Compound, Space group, Case, Method, Remark, Base-10 logarithm of the number of vacancies per host atom needed to bind half of the sulfur atoms at 100 °C, Base-10 logarithm of the number of vacancies per host atom needed to bind half of the sulfur atoms at 400 °C, Base-10 logarithm of the number of vacancies per host atom needed to bind half of the sulfur atoms at 800 °C
AlNi, No. 221, S trapped at a vacancy of Al, PBEsol on rescaled r²SCAN geometries, "not checked against measurements; the lone vacancy reconstructs, with one Ni atom moved from its own site to a site of Al", -51.1, -28.4, -17.9